DFT results

Compound	System	Functional	Remark	Result
amorphous SiO2 with 4.1 OH per nm²	F atom (in F2Si; bonded to Si; one of 2 alike) of the adsorbed product of the step O-H* + O-SiF3* → (O)2SiF2* + HF (earlier: SiF4 binds at O-H and loses F as HF), coverage 0.69 per nm²	HSE06 ΔSCF on r²SCAN+rVV10 geometries	not checked against measurements; one small patch, and a learned potential made the glass; the surface is metastable, as it has a lower form; the product may have lower forms	F 1s binding energy minus that of F bonded to Si in gaseous SiF₄ -1.29 eV
amorphous HfO₂ surface with OH at an areal density of 6.7 nm⁻²	F atom (bonded to S, and to Hf of the surface) of intact adsorbed SF4, at a coverage of 0.84/nm²	HSE06 ΔSCF on r²SCAN+rVV10 geometries	not checked against measurements; one small patch, and a learned potential made the glass	F 1s core-level shift relative to F bonded to S in gas-phase SF₄ (heavy-atom neighbor at 1.66 Å) -2.70 eV